transition-state theory on rev-vdW-DF2//r2SCAN+rVV10 gives the reaction O-[C3H9Si]* + Ni(dmap)2 → O-Ni(dmap)* + [C3H9Si]dmap (Ni(dmap)2 = bis(1-dimethylamino-2-propoxo)nickel) at a full inhibitor layer of (dimethylamino)trimethylsilane (bound by SiMe3(NMe2) + H* → SiC3H9* + C2H7N; 2.8 per nm²) on a-SiO2 with a surface OH coverage of 4.1 per nm² (supercell area 1.45 nm², p_gas = 10 Pa) (remark: not checked against measurements; a higher saddle may lie on the way; crowded by its periodic images; one patch of a glass that a learned potential made; the slab has a lower form; with estimated vibrations) a log10 of the net rate per site in s⁻¹, ignoring competing reactions (150 °C) of -34.6, a log10 of the net rate per site in s⁻¹, ignoring competing reactions (250 °C) of -29.0 and a log10 of the net rate per site in s⁻¹, ignoring competing reactions (350 °C) of -25.2.
r2SCAN+rVV10 gives the reaction MoCl5 → MoCl4* + Cl* at a full inhibitor layer of (dimethylamino)trimethylsilane (bound by SiMe3(NMe2) → SiC5H14N* + ½ H2; 2.0 per nm²), less one molecule per cell, on clean Rh(111) surface (simulation cell cross-section 0.99 nm²) (remark: not checked against measurements; r2SCAN+rVV10's magnetism here may be an artefact) a transition-state energy (relative to the separated reactants) of -4.46 eV, an activation barrier (from the adsorbed state) of 0.02 eV, a shift of the transition-state energy by the inhibitor (inhibited less uninhibited surface, each at its best site) of 0.47 eV and a reaction energy (from the separated reactants to the adsorbed products) of -5.26 eV.
RPBE//r2SCAN+rVV10 predicts that an inhibitor layer of aniline (bound by aniline → C6H6N* + ½ H2) on clean W(110) surface (simulation cell cross-section 1.48 nm²) (remark: r2SCAN+rVV10 missed its lab check on layers' densities and losses) has a reaction energy per added molecule (from 0 to 0.7 per nm²) of -0.99 eV.
r2SCAN+rVV10 gives the reaction Mo(PhEt)2 → C16H19Mo* + H* (by C-H scission, with the H going to the surface's N; Mo(PhEt)2 = bis(ethylbenzene)molybdenum) on bare cubic TaN(100), distorted (1.54 nm² cell) (remark: not checked against measurements; a structure isn't fully relaxed; the ideal slab's distortion is peculiar to this cell) a reaction energy (from the separated reactants to the adsorbed products) of -1.62 eV.
ωB97M-V//r2SCAN+rVV10 gives the reaction Ru(dmpd)* + H2 → RuH* + Hdmpd on amorphous Ta2O5 with an OH density of 4.7 nm⁻² and an adsorbed O-Ru(dmpd)* left by O-H* + Ru(dmpd)2 with loss of Hdmpd (simulation cell cross-section 1.27 nm²) (remark: not checked against measurements; one patch of a glass that a learned potential made; the precursor's own reaction is doubtful; the reference surface relaxed to a lower form; the slab has a lower form) a reaction energy (from the separated reactants to the adsorbed products) of -0.36 eV, a reaction energy (from the separated reactants to the separated products) of 2.97 eV, a reaction energy (from the separated reactants to the separated products, with the surface annealed) of 2.22 eV and a desorption energy of the gaseous product of 3.32 eV.
transition-state theory on rev-vdW-DF2//r2SCAN+rVV10 gives the reaction [C4H9S]* + Cu(hfac)2 → hfac* + [C4H9S]Cu(hfac)* (Cu(hfac)2 = bis(hexafluoroacetylacetonato)copper) at a full inhibitor layer of butanethiol (bound by BuSH → C4H9S* + ½ H2; 6.1 per nm²) on clean Cu(111) surface (supercell area 1.48 nm², p_gas = 10 Pa) (remark: not checked against measurements; a higher saddle may lie on the way; a surface atom is drawn up, over an unknown barrier; an inhibitor lifts off the surface, over an unknown barrier; from a constrained structure, not a true saddle; includes a rearrangement of the surface; the top may be a constrained point on the way into the layer; with estimated vibrations) a Arrhenius activation energy of the reaction from the adsorbed state (250 °C) of 2.32 eV, a log10 of the rate constant of the reaction from the adsorbed state in s⁻¹ (250 °C) of -8.3 and a log10 of the forward rate per site in s⁻¹, ignoring the reverse reaction (250 °C) of -13.8.
transition-state theory on rev-vdW-DF2//r2SCAN+rVV10 predicts that H2O adsorbed on a full inhibitor layer of butanoic acid (bound by nPrCOOH + OH* → C4H7O2* + H2O; 5.0 per nm²) on a-HfO2 with a surface OH coverage of 6.7 per nm² (supercell area 1.19 nm², p_gas = 10 Pa) (remark: r2SCAN+rVV10 missed its lab check on layers' densities and losses; one patch of a glass that a learned potential made) has a log10 of the equilibrium fractional coverage by the intact molecule, ignoring reactions (250 °C) of -6.0.
transition-state theory on ωB97M-V//r2SCAN+rVV10 gives the reaction C2H5O* + H2O → EtOH + OH* at a full inhibitor layer of ethanol (bound by EtOH + OH* → C2H5O* + H2O; 3.4 per nm²) on model native oxide of W: a-WO3, 4.1 OH nm⁻² (supercell area 1.46 nm², p_gas = 10 Pa) (remark: r2SCAN+rVV10 missed its lab check on layers' densities and losses; a lower path may exist; one patch of a glass that a learned potential made; the loss may only thin the layer) a log10 of the net rate per site in s⁻¹, ignoring competing reactions (150 °C) of -9.3, a log10 of the net rate per site in s⁻¹, ignoring competing reactions (250 °C) of -6.9, a log10 of the net rate per site in s⁻¹, ignoring competing reactions (350 °C) of -5.3 and a log10 of the net rate per site in s⁻¹, ignoring competing reactions (450 °C) of -4.1.